Calculated properties

reaction Ir(EtCp)(CO)2* → Ir(EtCp)(CO)* + CO* on Ir(111) precovered with 5.6 CO per nm², supercell area of 1.61 nm² by rev-vdW-DF2 => transition-state Ir–C bond length for the bond being broken 2.58 Å, magnitude of the imaginary vibrational wavenumber at the saddle point, slab kept rigid 68 cm⁻¹, transition-state net Bader charge of the adsorbate -0.11 e, ZPVE correction to the forward barrier height -0.04 eV